- orthorhombic intermetallic RhCuAg$_7$ (No. 44): r2SCAN+SOC (remark: doubtful: it includes the strain energy of another functional's geometry) excess enthalpy over a mechanical mixture of I4/mmm RhCu$_8$ and I4/mmm RhAg$_8$ 41.18 meV per atom
- tetragonal intermetallic RhCu$_4$Ag$_4$ (No. 139): r2SCAN+SOC (remark: doubtful: it includes the strain energy of another functional's geometry) excess enthalpy over a mechanical mixture of I4/mmm RhCu$_8$ and I4/mmm RhAg$_8$ 112.0 meV per atom